Simulation summary

| Compound | Symmetry | System | Method | Remark | Result |
|---|---|---|---|---|---|
| InAl6Sb3As4 | C2/m, no. 12 | - | r2SCAN | - | min. optical phonon freq. at Γ (imag. as negative) 38.96 cm⁻¹ |
| Fr2KTl3Cl6 | Amm2, no. 38 | - | r2SCAN | without LO-TO splitting | highest Γ-point phonon frequency 173 cm⁻¹ |
| LaAgAu3 | Imm2 | - | PET-OMat-S (machine-learned potential) | - | heat of formation -0.5 eV atom⁻¹ |
| Ti2PtAuIn2 | P-6m2, no. 187 | - | PBEsol | - | resistivity–mean free path product in the basal plane 25.77 10⁻¹⁶ Ω m²; out-of-plane (c-axis) ρλ product 4.866 10⁻¹⁶ Ω m²; VRH Poisson's ratio 0.359; polycrystalline longitudinal sound velocity 4.246 km s⁻¹; polycrystalline transverse sound velocity 1.990 km s⁻¹; Debye temperature from elastic constants 257.0 K |
| ordered Sc0.5Al0.5N | Pmmn, no. 59 | +1.5% uniaxial strain along [100] | DD-RSH-CAM | - | computed minimum vertical band gap 2.360 eV |
| HfTa2WO10 | P4mm, no. 99 | - | HSE06 | - | mass density 7.266 g cm⁻³; average nearest-neighbour interatomic distance 1.840 Å; lattice parameter a 7.103 Å; c-axis lattice parameter 4.005 Å; ⟨d⟩ from the Ta site to its 4 NNs 1.850 Å |
| MgThI2Br4 | C2/m | - | LDA | - | CBM effective mass 1.11 mₑ |
| Sr4LaZn | P4/mmm, no. 123 | - | r2SCAN+SOC | - | computed band gap 0.0 eV |
| GePb2Te3 | P-3m1, no. 164 | at 2 GPa | HSE06 | - | computed band gap 0.9 eV |
| Ca2CoO3 | P-3m1 | on the lattice of Ca2MnO3 | r2SCAN | - | net spin moment 0.5 μB/atom |
| ordered SrAuAs0.5P0.5 | Amm2, no. 38 | - | PET-OMat-S (machine-learned potential) | - | E_mix (ref. SrAuP and SrAuAs, both Cmc21) 1.547 meV/atom |
| Hf3TiPd2 | P4mm | -2.4% biaxial strain in the (001) plane | r2SCAN | - | atomic volume 18 Å³/atom |
| Zr2O | P4_2/mnm, no. 136 | - | SevenNet-l3i5 (machine-learned potential) | - | heat of formation -1.8 eV atom⁻¹ |
| CdSnSiO5 | C2/c, no. 15 | at 16 GPa | HSE06 | - | computed minimum vertical band gap 4.856 eV |
| Ti2CSi MAX phase | - | - | PET-MAD-S 1.6 (machine-learned potential) | - | atomic volume 13 Å³/atom |
| CaYSb | P4/nmm, no. 129 | on the lattice of CaScSb | PBEsol | doubtful | c-axis Drude plasma frequency 1.638 eV; out-of-plane (c-axis) ρλ product 38.84 10⁻¹⁶ Ω m² |